DFT results

Y6Ir5Au [Immm] by r2SCAN => spectral width of the indefinite-permittivity range 0.00 eV, ⟨ε_2^inter⟩ (800–2500 nm) 40
Pr-Cd compound PrCd [Pm-3m] by r2SCAN => shear elastic modulus 20.1 GPa, tensile modulus 53.3 GPa, Poisson's ratio 0.33, ρ 7.25 g/cm^3, bulk modulus B 50.9 GPa, universal anisotropy index A^U 1.5
ZnC2H6 [P2_1/c] by r2SCAN+rVV10 shifted to the HSE06 gap => energy at which direct absorption first reaches 1 per micrometre 5.67 eV, calculated energy difference ΔE (absorption onset minus band gap) 0.20 eV, energy at which direct absorption first reaches 10 per micrometre 5.84 eV, direct optical absorption coefficient α at λ = 589 nm 0.00 per μm, photovoltaic efficiency limit of a 0.5 μm film from direct optical transitions 0.0 %
C14H14ClNO5 [P2_1] by r2SCAN+rVV10 => average atomic basin volume of carbon from Bader analysis 8.3 Å³, average atomic basin volume of hydrogen from Bader analysis 6.0 Å³, average atomic basin volume of oxygen from Bader analysis 15.5 Å³, average atomic basin volume of nitrogen from Bader analysis 6.6 Å³, average atomic basin volume of chlorine from Bader analysis 30.4 Å³
CsCeAgS3 (cesium cerium silver sulfide) [Cmcm] by r2SCAN+rVV10 => m_h* along a 1.1 m_e, hole effective mass along the c axis 2.0 m_e, hole effective mass along the b axis 2.3 m_e
Sc-Ti-Ru compound Sc2TiRu2 [Cmmm] by r2SCAN (remark: elastically unstable) => ρ 6.16 g/cm^3
Pt-Al compound Pt7Al3 [C2/m] by r2SCAN => average atomic basin volume of platinum from Bader analysis 19.0 Å³, average atomic basin volume of aluminum from Bader analysis 4.7 Å³
LaMn6Ga2Sn4 [P6/mmm] by r2SCAN => nearest-neighbour Mn–Ga distance 2.66 angstrom, nearest-neighbour Sn–Sn distance 2.84 angstrom, nearest-neighbour Mn–Sn distance 2.91 angstrom, nearest-neighbour La–Sn distance 3.10 angstrom
Nb5Al3B (niobium aluminum boride) [P6_3/mcm] by r2SCAN => second-order elastic constant C11 331 GPa, second-order elastic constant C12 87.7 GPa, second-order elastic constant C13 102 GPa, second-order elastic constant C33 295 GPa, second-order elastic constant C44 121 GPa
Au2AgAl [Imm2] by r2SCAN => nearest-neighbour Au–Al distance 2.64 angstrom, nearest-neighbour Ag–Al distance 2.78 angstrom
La-Al compound LaAl2 [P6_3/mmc] by r2SCAN => imaginary part of the interband dielectric function at 3 eV 16, imaginary part of the interband dielectric function at 5 eV 8.5
O6Pb2Rb2Te [C2/m] by HSE06 => calculated band-gap energy 2.59 eV